- Ti3Sn2O10 in Cmm2: r²SCANh (remark: without LO-TO splitting) highest Γ-point phonon frequency 808 cm^-1
- CeIrAl4Si2 in P4/mmm: DFT-r2SCAN mean atomic volume 18.0 Å^3/atom